crystal	space group	case	theory	computed bandgap [eV]
LaZn₂GaAl	Imm2	(100) surface, 10.5 Å film	HSE06	0.00
ScAu₂Zn₂Ga	P-3m1	(10-10) surface, 11.6 Å film	r²SCAN+SOC	0.00
InNbO4	P2/c	-	DD-RSH-CAM	5.75
beta-SrHN	-	(001) surface, 11.1 Å film	HSE06	1.89
Ta₃NbC₂N₂	P-6m2	(11-20) surface, 7.4 Å film	HSE06	0.00
Cs₄BaCaCl₄IBr₃	Amm2	-	PBE0	5.88
NaInSe₂	R-3m	(11-20) surface, 4.0 Å film	LAK	2.75
Sr₂MgP₂	Cmc2₁	-	GW (G₀W₀@HSE06)	2.34